At the r2SCAN+rVV10 level, 66.7In<sub>2</sub>O<sub>3</sub>–33.3ZnO glass (mol%) (remark: a learned potential made the glass) shows a density of 6.726 g/cm³, a Young's modulus of 114 GPa, a mean coordination of the cations of 5.36, a mean bond length of 2.139 Å and a formation energy of -1.74 eV/atom.

At the r2SCAN+rVV10 level, Sb<sub>34</sub>Te<sub>50</sub>Se<sub>16</sub> glass (remark: a learned potential made the glass) shows a density of 5.728 g/cm³, a Young's modulus of 20.3 GPa, a mean coordination of 2.61, a mean bond length of 2.834 Å and a formation energy of -0.0329 eV/atom.